{"compound": "MgCd3SSe3", "space_group": "No. 156", "system": "under biaxial strain of -4.5% in the (0001) plane", "method": "SevenNet-0 (machine-learned potential)", "average volume per atom [A^3/atom]": 26.8}
{"compound": "ZrNi2As2", "space_group": "No. 139", "method": "rSCAN", "remark": "doubtful: it includes the strain energy of another functional's geometry", "heat of formation [eV per atom]": -0.59}